{"compound": "Ag₂SnTe₃", "space_group": "Fdd2", "system": "Cl-on-Te substitution (Cl_Te) (site 1 of 3), 1 in 12", "method": "r2SCAN+D3(BJ)", "substitution energy E_sub [eV]": -0.53}